Relaxed structures from a DFT study of these cases:
- N on Si's site with added H near the interface of SiO2 on Si(001) (model 2)
- N on Si's site near the interface of SiO2 on Si(001) (model 2)

They can include metastable forms and reference structures, such as a clean host or a free molecule. Learned potentials proposed many of the starting structures, and made any amorphous part.

A periodic cell (H6NO84Si166, charge -1), relaxed in r2SCAN:
257
Lattice="12.1738 0 0 0 12.1738 0 0.0833 -0.0539 29.9199" pbc="T T T"
H 12.067 8.17 0.068
Si 9.029 6.931 0.227
Si 7.002 10.734 0.57
Si 4.075 5.229 0.683
O 7.808 7.91 0.682
Si 0.9 0.4 0.846
O 8.558 5.546 0.92
H 3.492 1.214 1.116
Si 10.027 2.995 1.11
O 3.818 6.778 1.078
Si 11.122 7.742 1.115
Si 4.879 1.73 1.247
Si 12.165 4.088 1.243
O 2.007 11.412 1.176
Si 10.87 11.63 1.289
O 2.949 9.088 1.901
Si 7.279 8.823 1.963
Si 8.69 4.578 2.241
Si 6.099 0.019 2.26
Si 1.096 2.324 2.322
Si 4.699 3.736 2.386
Si 3.5 7.636 2.435
Si 9.861 1.137 2.503
Si 12.02 6.059 2.486
Si 10.957 9.639 2.496
Si 2.472 10.547 2.487
Si 5.544 7.989 3.53
Si 6.697 4.259 3.554
Si 8.99 9.173 3.642
Si 7.868 0.657 3.687
Si 2.921 2.989 3.706
Si 1.761 6.663 3.731
Si 4.304 11.461 3.68
Si 10.223 5.452 3.825
Si 11.598 1.793 3.885
Si 0.603 10.202 3.863
Si 6.088 6.115 4.912
Si 3.636 1.153 5.018
Si 7.223 2.481 5.049
Si 8.445 10.974 5.044
Si 10.908 3.638 5.15
Si 2.349 4.822 5.076
Si 9.599 7.334 5.065
Si 4.88 9.659 5.087
Si 12.182 12.094 5.149
Si 1.191 8.41 5.209
Si 4.256 5.473 6.331
Si 1.855 0.538 6.446
Si 9.061 3.025 6.441
Si 7.811 6.699 6.418
Si 6.657 10.353 6.439
Si 10.3 11.51 6.42
Si 5.386 1.87 6.45
Si 0.549 4.238 6.475
Si 11.468 7.858 6.454
Si 3.051 9.004 6.517
Si 6.048 0.021 7.764
Si 9.693 1.168 7.759
Si 1.198 2.386 7.776
Si 4.74 3.727 7.848
Si 8.433 4.863 7.774
Si 12.101 6.045 7.825
Si 7.241 8.523 7.794
Si 10.925 9.7 7.8
Si 2.463 10.9 7.805
Si 3.614 7.142 7.886
Si 7.886 0.586 9.122
Si 11.548 1.718 9.101
Si 10.27 5.427 9.14
Si 9.092 9.101 9.137
Si 0.645 10.21 9.138
Si 2.788 3.304 9.245
Si 6.632 4.293 9.165
Si 5.44 7.913 9.177
Si 4.235 11.665 9.153
Si 1.783 6.32 9.259
N 1.824 4.656 10
Si 10.935 3.565 10.432
Si 3.603 1.37 10.502
Si 7.268 2.409 10.463
Si 9.758 7.305 10.492
Si 1.299 8.358 10.513
Si 4.851 9.808 10.495
Si 8.526 10.947 10.49
Si 0.044 12.07 10.498
Si 6.107 6.131 10.563
Si 0.765 4.29 11.429
Si 4.237 5.473 11.749
Si 9.116 2.966 11.799
Si 11.583 7.937 11.84
Si 6.699 10.383 11.843
Si 1.871 0.557 11.868
Si 5.47 1.844 11.878
Si 7.954 6.75 11.859
Si 3.077 9.14 11.88
Si 10.378 11.5 11.86
Si 1.332 2.541 12.987
Si 0.098 6.027 12.973
Si 4.967 3.755 13.147
Si 8.548 4.837 13.087
Si 3.804 7.297 13.123
Si 6.056 -0.014 13.247
Si 9.749 1.155 13.186
Si 7.388 8.621 13.22
Si 11.02 9.727 13.305
Si 2.469 10.933 13.325
Si 11.671 1.881 14.349
Si 1.876 6.75 14.312
Si 3.141 3.071 14.427
Si 10.395 5.426 14.362
Si 6.796 4.271 14.531
Si 5.573 7.979 14.529
Si 7.909 0.539 14.581
Si 9.183 9.183 14.687
Si 0.642 10.363 14.738
Si 4.301 11.51 14.735
Si 2.588 4.994 15.646
Si 11.026 3.628 15.739
Si 6.435 6.213 15.797
Si 9.496 7.112 15.803
Si 12.217 0.206 15.929
Si 3.702 1.317 15.907
Si 7.452 2.455 15.855
Si 1.208 8.348 15.919
Si 4.908 9.592 16.118
Si 8.541 11.007 16.138
O 7.976 6.633 16.389
Si 0.666 4.503 16.915
Si 4.276 6.042 16.991
Si 11.549 7.296 17.088
Si 10.177 0.309 17.192
Si 5.595 1.997 17.172
Si 9.41 2.631 17.159
Si 1.841 0.942 17.3
Si 3.251 8.224 17.26
Si 6.796 9.987 17.537
O 12.185 5.868 17.586
O 5.344 3.343 18.055
H 2.192 11.974 18.185
O 6 0.858 18.254
Si 1.496 3.02 18.481
O 11.377 8.101 18.487
O 9.2 3.408 18.625
Si 4.299 4.418 18.665
O 3.006 8.51 18.873
O 2.922 3.624 19.025
Si 6.051 11.618 19.017
O 9.948 10.184 19.145
Si 7.325 8.415 19.336
Si 10.544 11.676 19.349
O 8.878 7.863 19.401
O 6.301 7.142 19.496
Si 10.287 8.66 19.512
O 4.57 11.345 19.637
O 0.505 2.949 19.771
O 12.106 11.683 19.841
O 4.92 4.944 20.069
Si 8.943 3.239 20.218
O 7.086 11.732 20.269
O 7.927 2.011 20.463
Si 2.954 8.315 20.478
O 9.69 0.108 20.593
Si 5.414 6.371 20.631
H 7.117 9.223 20.561
O 2.362 0.03 20.808
O 1.466 7.875 20.941
O 11.013 8.672 20.949
Si 8.168 0.504 20.992
O 10.343 2.914 20.956
O 8.271 4.517 20.969
O 4.101 7.269 20.976
Si 3.676 11.255 20.973
Si 11.93 2.769 21.179
O 3.233 9.726 21.201
Si 0.781 12.112 21.163
Si 12.216 7.906 21.711
O 0.197 1.324 21.751
O 11.709 6.377 21.817
O 6.33 5.999 21.929
O 4.563 11.682 22.249
O 0.161 3.86 22.287
Si 7.356 4.787 22.293
O 0.657 10.996 22.302
H 8.022 0.397 22.447
O 6.599 3.411 22.733
Si 12.015 5.285 22.953
O 0.133 8.635 23.168
O 8.25 5.209 23.586
Si 12.227 10.209 23.556
O 4.972 1.568 23.737
O 1.145 5.794 23.739
Si 4.601 0.002 23.779
O 10.709 10.736 23.794
O 10.816 5.277 24.021
Si 6.12 2.638 24.076
O 3.145 11.924 24.443
Si 9.424 4.776 24.622
O 5.709 11.402 24.652
O 7.332 1.845 24.82
O 9.551 3.163 24.751
O 8.2 10.628 24.781
O 0.962 10.496 24.875
O 3.228 5.196 25.026
O 5.592 6.348 24.961
O 6.309 8.875 24.968
Si 9.723 11.083 25.03
O 5.492 3.737 25.071
O 9.661 0.525 25.241
Si 1.645 5.391 25.206
Si 6.722 10.385 25.367
Si 8.828 1.902 25.452
Si 4.739 5.083 25.502
Si 2.38 10.981 25.503
O 0.965 3.963 25.615
Si 6.03 7.593 25.892
O 3.302 9.707 25.89
O 9.189 5.45 26.081
O 1.277 6.601 26.223
O 10.3 10.164 26.228
O 2.897 2.46 26.602
O 7.36 7.231 26.734
O 0.437 1.545 26.835
Si 1.355 2.906 26.79
O 4.835 7.897 26.938
O 2.135 11.748 26.902
O 8.745 2.208 27.034
O 6.669 10.526 26.999
O 4.728 5.14 27.119
H 3.599 2.654 27.232
Si 8.262 6.011 27.287
Si 3.716 8.994 27.294
O 12.003 8.491 27.506
Si 1.079 7.422 27.609
Si 11.11 9.862 27.583
Si 0.885 0.22 27.692
O 7.292 4.798 27.778
O 2.409 8.298 27.941
O 11.988 11.197 27.862
O 5.412 2.906 28.112
O 1.087 3.698 28.156
Si 5.756 4.497 28.173
O 5.496 0.284 28.276
O 4.407 10.048 28.325
Si 5.825 10.857 28.377
O 9.258 0.135 28.513
O 9.131 6.585 28.533
Si 8.855 1.705 28.553
O 0.906 6.279 28.76
O 9.98 9.775 28.767
Si 5.844 1.658 29.072
O 1.246 0.726 29.19
O 7.439 1.812 29.319
Si 1.28 4.779 29.322
O 9.859 2.633 29.412
O 5.462 5.126 29.623
Si 9.368 11.076 29.604
O 2.858 4.697 29.751

A periodic cell (H6NO84Si166, charge -1), relaxed in r2SCAN:
257
Lattice="12.1738 0 0 0 12.1738 0 0.0833 -0.0539 29.9199" pbc="T T T"
H 12.166 8.205 0.085
Si 9.113 6.965 0.226
Si 7.05 10.753 0.566
Si 4.129 5.259 0.693
O 7.895 7.946 0.686
Si 0.964 0.413 0.839
O 8.655 5.586 0.937
H 3.554 1.237 1.138
Si 10.093 3.019 1.109
O 3.887 6.812 1.08
Si 11.21 7.777 1.124
Si 4.939 1.766 1.248
Si 0.056 4.107 1.243
O 2.066 11.425 1.183
Si 10.937 11.65 1.281
O 3.011 9.112 1.919
Si 7.368 8.848 1.976
Si 6.17 0.058 2.245
Si 8.775 4.605 2.249
Si 1.169 2.343 2.316
Si 4.765 3.767 2.393
Si 3.574 7.662 2.443
Si 9.954 1.161 2.502
Si 12.096 6.08 2.488
Si 11.041 9.678 2.511
Si 2.54 10.573 2.5
Si 6.779 4.283 3.542
Si 5.629 8.015 3.521
Si 7.964 0.668 3.656
Si 2.987 3.015 3.71
Si 1.834 6.686 3.737
Si 9.091 9.182 3.672
Si 4.375 11.507 3.659
Si 10.314 5.466 3.844
Si 11.684 1.82 3.896
Si 0.676 10.25 3.898
Si 6.185 6.142 4.895
Si 3.699 1.179 5.023
Si 7.34 2.489 5.006
Si 4.973 9.716 5.046
Si 8.534 11.005 5.044
Si 2.433 4.85 5.083
Si 9.724 7.339 5.115
Si 11.01 3.66 5.175
Si 1.26 8.434 5.214
Si 0.101 12.155 5.203
Si 4.355 5.507 6.305
Si 5.514 1.855 6.373
Si 9.151 3.03 6.437
Si 7.902 6.707 6.422
Si 3.137 9.099 6.443
Si 6.737 10.381 6.424
Si 10.377 11.539 6.439
Si 1.938 0.641 6.531
Si 0.647 4.271 6.511
Si 11.605 7.834 6.547
Si 4.923 3.702 7.725
Si 6.108 0.034 7.756
Si 9.775 1.196 7.789
Si 8.563 4.875 7.771
Si 3.723 7.263 7.77
Si 7.324 8.55 7.769
Si 10.984 9.712 7.809
Si 2.502 10.929 7.807
Si 1.318 2.52 7.919
Si 0.113 6.011 7.969
Si 7.935 0.595 9.124
Si 6.736 4.275 9.113
Si 5.501 7.968 9.119
Si 9.143 9.112 9.139
Si 0.676 10.228 9.15
Si 4.272 11.68 9.143
Si 11.609 1.774 9.165
Si 3.127 3.41 9.249
Si 10.368 5.41 9.191
Si 2.103 6.414 9.285
N 3.071 5.055 10.035
Si 6.121 6.128 10.446
Si 3.604 1.366 10.496
Si 7.254 2.393 10.467
Si 10.922 3.557 10.548
Si 9.75 7.291 10.489
Si 1.291 8.357 10.52
Si 4.849 9.811 10.483
Si 8.527 10.94 10.492
Si 0.04 12.074 10.517
Si 4.132 5.43 11.464
Si 0.611 4.28 11.707
Si 9.067 2.93 11.821
Si 7.919 6.722 11.841
Si 6.683 10.366 11.834
Si 1.831 0.604 11.882
Si 5.45 1.785 11.859
Si 11.56 7.885 11.87
Si 3.029 9.191 11.859
Si 10.36 11.485 11.874
Si 4.773 3.693 13.034
Si 3.599 7.232 12.986
Si 1.146 2.485 13.098
Si 8.459 4.807 13.083
Si 12.055 5.976 13.115
Si 9.678 1.113 13.213
Si 7.315 8.578 13.197
Si 6 12.116 13.249
Si 10.957 9.688 13.309
Si 2.395 10.953 13.329
Si 1.742 6.701 14.316
Si 3.01 3.029 14.43
Si 6.633 4.276 14.434
Si 5.439 7.876 14.403
Si 11.557 1.783 14.451
Si 10.207 5.411 14.48
Si 7.829 0.5 14.586
Si 9.097 9.139 14.689
Si 4.229 11.484 14.727
Si 0.564 10.338 14.753
Si 2.493 4.962 15.651
Si 7.327 2.454 15.786
Si 10.916 3.586 15.778
Si 6.286 6.18 15.773
Si 3.615 1.286 15.91
Si 9.332 7.087 15.864
Si 1.126 8.32 15.922
Si 12.095 0.128 16.017
Si 4.804 9.507 16.034
Si 8.442 10.959 16.137
O 7.782 6.649 16.424
Si 0.561 4.481 16.929
Si 4.172 6.002 16.995
Si 5.514 1.975 17.147
Si 11.445 7.282 17.09
Si 10.037 0.263 17.24
Si 9.276 2.596 17.158
Si 3.165 8.19 17.248
Si 1.752 0.912 17.314
Si 6.691 9.904 17.487
O 12.085 5.855 17.59
O 5.271 3.292 18.078
O 5.997 0.81 18.171
H 2.15 11.972 18.214
Si 1.419 2.999 18.484
O 11.315 8.112 18.482
O 9.052 3.351 18.631
Si 4.231 4.38 18.674
O 2.979 8.519 18.861
O 2.847 3.6 19.026
Si 5.983 11.578 18.953
O 9.851 10.157 19.196
Si 7.259 8.364 19.303
O 8.817 7.821 19.382
Si 10.439 11.652 19.399
O 6.244 7.087 19.477
Si 10.218 8.632 19.521
O 4.499 11.383 19.592
O 0.441 2.917 19.783
O 12.014 11.662 19.855
O 4.845 4.915 20.078
Si 8.853 3.193 20.231
O 7.042 11.678 20.186
O 7.839 1.971 20.519
Si 2.924 8.323 20.466
H 7.046 9.183 20.521
Si 5.357 6.343 20.628
O 9.607 0.07 20.667
O 2.296 0.022 20.786
O 10.273 2.877 20.936
O 1.427 7.906 20.923
Si 3.63 11.272 20.943
Si 8.063 0.445 21.001
O 8.212 4.492 20.969
O 4.054 7.26 20.966
O 10.949 8.622 20.956
Si 11.856 2.736 21.184
O 3.229 9.732 21.185
Si 0.719 12.09 21.159
Si 12.183 7.89 21.702
O 0.126 1.292 21.761
O 11.721 6.348 21.801
O 6.277 5.984 21.928
O 4.53 11.724 22.203
O 0.088 3.822 22.296
Si 7.323 4.791 22.303
O 0.641 10.963 22.291
H 7.84 0.292 22.442
O 6.585 3.417 22.773
Si 12.006 5.264 22.949
O 0.099 8.611 23.164
O 8.246 5.24 23.568
Si 12.219 10.186 23.556
Si 4.593 -0.001 23.748
O 4.969 1.563 23.749
O 1.157 5.751 23.718
O 10.713 10.737 23.802
O 10.815 5.298 24.026
Si 6.108 2.634 24.108
O 3.141 11.907 24.414
Si 9.414 4.8 24.61
O 5.707 11.376 24.592
O 9.527 3.184 24.728
O 8.208 10.644 24.777
O 7.322 1.846 24.855
O 0.973 10.463 24.864
O 3.247 5.251 25.043
O 5.643 6.337 24.984
O 6.336 8.87 24.963
Si 9.729 11.1 25.033
O 5.467 3.727 25.1
O 9.668 0.544 25.23
Si 1.656 5.4 25.199
Si 6.726 10.391 25.345
Si 8.832 1.919 25.452
Si 4.753 5.096 25.524
Si 2.39 10.964 25.483
O 1 3.967 25.626
Si 6.063 7.598 25.903
O 3.33 9.705 25.875
O 9.193 5.473 26.071
O 1.26 6.62 26.196
O 10.306 10.192 26.24
O 2.941 2.451 26.582
O 0.476 1.556 26.841
Si 1.405 2.908 26.792
O 7.389 7.262 26.763
O 4.859 7.904 26.937
O 2.154 11.74 26.878
O 8.79 2.233 27.035
O 6.664 10.553 26.975
O 4.747 5.156 27.14
H 3.653 2.651 27.2
Si 8.295 6.035 27.297
Si 3.738 9.001 27.286
O 12.017 8.505 27.502
Si 1.091 7.433 27.591
Si 11.13 9.88 27.585
Si 0.923 0.224 27.687
O 7.325 4.821 27.782
O 2.426 8.303 27.92
O 12.017 11.21 27.862
O 5.454 2.92 28.106
O 1.168 3.698 28.165
Si 5.791 4.513 28.179
O 5.52 0.298 28.289
O 4.425 10.058 28.318
Si 5.845 10.869 28.37
O 9.312 0.161 28.515
O 9.185 6.6 28.533
Si 8.901 1.728 28.553
O 0.934 6.283 28.738
O 10.012 9.793 28.778
Si 5.885 1.676 29.07
O 1.312 0.723 29.18
O 7.48 1.824 29.311
Si 1.333 4.796 29.319
O 9.901 2.66 29.414
O 5.514 5.137 29.634
Si 9.412 11.104 29.609
O 2.908 4.74 29.761

A periodic cell (H6NO84Si166, charge -1), relaxed in r2SCAN:
257
Lattice="12.1738 0 0 0 12.1738 0 0.0833 -0.0539 29.9199" pbc="T T T"
H 12.114 8.179 0.079
Si 9.066 6.944 0.234
Si 7.022 10.742 0.572
Si 4.108 5.251 0.696
O 7.85 7.927 0.692
Si 0.933 0.405 0.847
O 8.605 5.564 0.943
H 3.522 1.231 1.137
Si 10.055 3.006 1.117
O 3.872 6.803 1.085
Si 11.163 7.755 1.123
Si 0.019 4.095 1.243
O 2.039 11.418 1.181
Si 4.909 1.753 1.255
Si 10.904 11.641 1.29
O 2.983 9.099 1.917
Si 7.321 8.835 1.978
Si 6.136 0.041 2.254
Si 1.132 2.335 2.324
Si 8.733 4.591 2.262
Si 4.734 3.758 2.398
Si 3.542 7.649 2.448
Si 9.911 1.149 2.512
Si 12.058 6.066 2.49
Si 10.999 9.656 2.505
Si 2.508 10.56 2.497
Si 5.587 7.998 3.542
Si 6.735 4.274 3.563
Si 7.916 0.662 3.676
Si 2.954 3.006 3.712
Si 1.8 6.671 3.736
Si 9.04 9.177 3.66
Si 4.342 11.484 3.671
Si 10.275 5.458 3.847
Si 11.644 1.812 3.901
Si 0.64 10.226 3.881
Si 6.125 6.123 4.928
Si 3.671 1.166 5.018
Si 7.28 2.482 5.034
Si 8.49 10.989 5.047
Si 2.392 4.836 5.091
Si 9.666 7.341 5.093
Si 4.923 9.688 5.071
Si 10.971 3.655 5.183
Si 1.224 8.421 5.208
Si 0.061 12.126 5.178
Si 5.447 1.859 6.416
Si 9.106 3.03 6.444
Si 4.293 5.48 6.353
Si 7.861 6.701 6.424
Si 6.698 10.362 6.433
Si 10.341 11.531 6.43
Si 1.904 0.596 6.488
Si 0.611 4.261 6.522
Si 11.541 7.848 6.504
Si 3.088 9.042 6.482
Si 6.085 0.021 7.761
Si 9.746 1.191 7.778
Si 4.814 3.684 7.812
Si 8.501 4.87 7.781
Si 7.274 8.527 7.786
Si 10.951 9.712 7.802
Si 2.483 10.913 7.799
Si 1.297 2.455 7.866
Si 0.04 6.052 7.916
Si 3.631 7.199 7.851
Si 7.922 0.589 9.12
Si 11.599 1.771 9.127
Si 6.68 4.263 9.134
Si 5.453 7.917 9.142
Si 9.111 9.107 9.134
Si 0.644 10.272 9.136
Si 4.27 11.623 9.141
Si 10.329 5.437 9.162
Si 2.992 3.279 9.308
Si 1.905 6.447 9.33
Si 3.649 1.302 10.482
Si 7.316 2.408 10.467
Si 11.055 3.619 10.476
N 2.447 4.866 10.453
Si 6 6.074 10.488
Si 9.708 7.292 10.491
Si 1.25 8.428 10.497
Si 4.851 9.776 10.489
Si 8.529 10.942 10.489
Si 0.046 12.108 10.509
Si 0.858 4.337 11.571
Si 4.035 5.396 11.611
Si 9.178 2.974 11.793
Si 7.86 6.709 11.833
Si 11.544 7.922 11.842
Si 6.69 10.365 11.832
Si 1.879 0.575 11.869
Si 5.493 1.8 11.854
Si 3.029 9.169 11.859
Si 10.376 11.498 11.86
Si 1.283 2.516 13.033
Si 12.194 6.018 13.02
Si 3.659 7.256 13.039
Si 4.846 3.698 13.071
Si 8.507 4.821 13.065
Si 9.729 1.141 13.188
Si 7.34 8.588 13.198
Si 6.037 12.13 13.245
Si 10.983 9.71 13.305
Si 2.433 10.94 13.33
Si 1.797 6.739 14.337
Si 11.631 1.845 14.376
Si 6.706 4.27 14.447
Si 10.317 5.423 14.387
Si 5.489 7.91 14.441
Si 3.088 3.032 14.453
Si 7.878 0.521 14.572
Si 9.134 9.159 14.678
Si 0.6 10.352 14.744
Si 4.271 11.492 14.728
Si 2.545 4.976 15.647
Si 10.973 3.612 15.737
Si 7.38 2.457 15.799
Si 6.358 6.186 15.761
Si 9.421 7.096 15.815
Si 3.667 1.283 15.926
Si 1.158 8.345 15.94
Si 12.162 0.178 15.956
Si 4.851 9.536 16.062
Si 8.492 10.983 16.128
O 7.884 6.623 16.371
Si 0.615 4.481 16.912
Si 4.23 6.018 16.989
Si 9.337 2.622 17.137
Si 11.49 7.276 17.095
Si 10.109 0.294 17.2
Si 5.564 1.983 17.16
Si 1.796 0.915 17.311
Si 3.209 8.203 17.256
Si 6.74 9.938 17.501
O 12.138 5.85 17.579
O 5.315 3.312 18.071
O 6.03 0.831 18.205
H 2.154 11.954 18.201
Si 1.458 3.002 18.476
O 11.333 8.066 18.504
O 9.121 3.383 18.609
Si 4.268 4.394 18.666
O 3 8.511 18.868
O 2.886 3.607 19.012
Si 6.021 11.594 18.977
O 9.926 10.171 19.137
Si 7.277 8.392 19.323
O 8.835 7.862 19.418
Si 10.503 11.668 19.358
O 6.269 7.106 19.482
Si 10.251 8.65 19.523
O 4.535 11.382 19.609
O 0.475 2.938 19.771
O 12.068 11.684 19.84
O 4.872 4.929 20.072
Si 8.895 3.214 20.207
O 7.073 11.69 20.216
O 7.886 1.983 20.469
Si 2.942 8.323 20.475
H 7.037 9.206 20.538
O 9.653 0.08 20.616
Si 5.382 6.353 20.63
O 2.331 0.033 20.797
O 10.306 2.892 20.925
O 1.448 7.9 20.933
Si 8.121 0.468 20.982
O 8.237 4.498 20.959
O 4.08 7.267 20.975
O 10.984 8.67 20.957
Si 3.657 11.273 20.954
Si 11.89 2.759 21.173
O 3.238 9.736 21.186
Si 0.751 12.109 21.159
Si 12.2 7.912 21.709
O 0.162 1.317 21.752
O 11.709 6.378 21.809
O 6.302 5.984 21.924
O 4.55 11.711 22.223
O 0.111 3.853 22.28
Si 7.339 4.781 22.292
O 0.645 10.988 22.295
H 7.936 0.345 22.432
O 6.596 3.404 22.746
Si 12.002 5.284 22.948
O 0.121 8.633 23.169
O 8.245 5.22 23.571
Si 12.222 10.208 23.558
O 4.969 1.567 23.747
O 1.145 5.774 23.726
Si 4.598 0.002 23.763
O 10.709 10.741 23.799
O 10.808 5.294 24.021
Si 6.115 2.636 24.092
O 3.144 11.913 24.426
Si 9.414 4.79 24.616
O 5.709 11.389 24.619
O 9.538 3.176 24.742
O 7.326 1.847 24.841
O 8.203 10.637 24.783
O 0.965 10.492 24.871
O 3.232 5.219 25.026
O 5.608 6.347 24.975
O 6.319 8.874 24.971
Si 9.724 11.093 25.035
O 5.484 3.74 25.079
O 9.663 0.536 25.237
Si 1.646 5.4 25.201
Si 6.722 10.39 25.36
Si 8.83 1.912 25.456
Si 4.74 5.09 25.511
Si 2.384 10.978 25.496
O 0.968 3.975 25.626
Si 6.04 7.597 25.902
O 3.309 9.708 25.888
O 9.183 5.465 26.075
O 1.273 6.621 26.203
O 10.303 10.18 26.236
O 2.921 2.473 26.549
O 0.457 1.556 26.843
Si 1.383 2.911 26.785
O 7.368 7.247 26.753
O 4.841 7.902 26.942
O 2.147 11.755 26.891
O 8.77 2.222 27.038
O 6.662 10.545 26.989
O 4.726 5.145 27.127
H 3.623 2.612 27.194
Si 8.27 6.021 27.294
Si 3.722 8.999 27.296
O 12.007 8.499 27.504
Si 1.083 7.429 27.599
Si 11.12 9.873 27.587
Si 0.904 0.226 27.693
O 7.298 4.804 27.772
O 2.414 8.301 27.937
O 12.005 11.206 27.861
O 5.424 2.909 28.107
O 1.162 3.691 28.166
Si 5.763 4.501 28.173
O 5.498 0.291 28.289
O 4.412 10.054 28.326
Si 5.831 10.864 28.379
O 9.282 0.148 28.518
O 9.146 6.583 28.54
Si 8.875 1.717 28.557
O 0.913 6.275 28.74
O 9.997 9.787 28.775
Si 5.858 1.668 29.075
O 1.28 0.725 29.189
O 7.454 1.819 29.313
Si 1.308 4.788 29.324
O 9.873 2.647 29.42
O 5.485 5.129 29.625
Si 9.388 11.09 29.612
O 2.878 4.735 29.777
